Calculated properties

Mg₈NiSn₂ (space group #71) by r2SCAN meta-GGA → real part of the dielectric constant at a wavelength of 633 nm -8.5, imaginary dielectric function ε2(633 nm) 45
CaVP4O12 (space group C2/c) by r2SCAN+U → mean Bader effective charge QB of Ca 1.68 e, mean Bader effective charge QB of V 1.62 e, mean Bader effective charge QB of P 3.89 e, mean Bader effective charge QB of O -1.57 e
antifluorite potassium hexachloroplatinate by r2SCAN+rVV10 → shear modulus of elasticity 11.5 GPa, E 29.3 GPa, Poisson's ratio 0.27, calculated density 3.58 g/cc, bulk modulus −V(∂P/∂V) 21.7 GPa, universal anisotropic index 0.34 [lab value: density = 3.5 g/cm³]
WRh₂Zn₂ (space group #65) by r2SCAN meta-GGA → number of electrons in occupied 5d states per W atom 4.8, occupied W 5d band center relative to the Fermi level -3.03 eV, number of electrons in occupied 4d states per Rh atom 8.4, occupied Rh 4d band center relative to the Fermi level -2.92 eV, number of electrons in occupied 3d states per Zn atom 10, occupied Zn 3d band center relative to the Fermi level -7.34 eV
Mo₂Ni₃Ir₄ (space group #12) by r2SCAN meta-GGA → net magnetization 0.05 μB/atom
BaCu₂RhF₈ (space group #12) by r2SCAN meta-GGA → E_f -2.25 eV per atom
Nb₆MoRu₃ (space group #11) by r2SCAN meta-GGA → plasma energy ħω_p 3.68 eV, root mean square (RMS) electron velocity on the Fermi surface 4.63 ×10⁵ m/s, ρλ 18.2 ×10⁻¹⁶ Ω m², minimum plasma frequency 3.39 eV, largest principal plasma frequency 3.93 eV, ρ0λ along the best axis 15.5 ×10⁻¹⁶ Ω m²
marcasite-type FeP2 (space group Pnnm) by r2SCAN shifted to the HSE06 gap → calculated blueshift of the absorption onset from the bandgap 0.49 eV, direct absorption onset at α = 10 μm⁻¹ 2.54 eV, direct-transition absorption coefficient α(589 nm) 2.7 per μm, maximum theoretical PV efficiency for a 0.5-micrometer-thick absorber (direct absorption only) 15.2 %
Ga4Te3 (space group Pnnm) by r2SCAN+rVV10 → shear modulus of elasticity 25.7 GPa, E 61.8 GPa, Poisson's ratio 0.20, calculated density 5.95 g/cc, bulk modulus −V(∂P/∂V) 32.3 GPa, universal anisotropic index 1.4
Sm₂BiO₂ (space group #139) by r2SCAN meta-GGA → electric field gradient (EFG) Vzz at bismuth nuclei -82.1 ×10²¹ V/m², Bi-site field-gradient asymmetry parameter 0.00, magnitude of CQ(Bi) 838 MHz, highest nuclear quadrupole resonance frequency of bismuth 140 MHz, electric field gradient (EFG) Vzz at oxygen nuclei 0.92 ×10²¹ V/m², O-site field-gradient asymmetry parameter 0.00
HfTiMnFe (space group F-43m) by r2SCAN meta-GGA → R(450 nm) 42 %, R(550 nm) 46 %, R(633 nm) 44 %, R(650 nm) 44 %
NiAu₂F₈ (space group #14) by HSE06 hybrid DFT → calculated min. direct gap 3.97 eV, calculated Eg^SOC 3.79 eV